First-principles data

TASK gives interstitial O near the a-HfO2/a-InGaZn4O7 interface (layer: amorphous HfO2, distance from interface 1: 2.4 Å, bonded atoms: 3 Hf + 1 O (charge +2), 4 Hf (charge -2)) (remark: one site in one model; shallow levels aren't counted; includes a wider rearrangement of the stack; the defect moves or rebonds away from this site) a stable charge with the Fermi level at the VBM of amorphous InGaZn4O7 of 2 e and a stable charge with the Fermi level at the CBM of amorphous InGaZn4O7 of -2 e.